cubic ordered Mg$_{0.125}$Cd$_{0.875}$Te (space group F$\bar{4}$3m), bands: hse06, direction: fastest, kelvin: 300, field: 100, length: 50 by ensemble Monte Carlo (on r2SCAN's valleys corrected by HSE06) -> mean velocity of electrons over their first 50 nm at 100 kV/cm 3.95 10⁷ cm/s, electron mobility along the field by Monte Carlo 1100 cm²/(V s)
monoclinic ordered Ga$_{0.25}$Al$_{0.75}$N (space group Pm), bands: hse06, direction: fastest, kelvin: 300, field: 100, length: 50 by ensemble Monte Carlo (on r2SCAN's valleys corrected by HSE06) -> mean velocity of electrons over their first 50 nm at 100 kV/cm 1.77 10⁷ cm/s, electron mobility along the field by Monte Carlo 1300 cm²/(V s)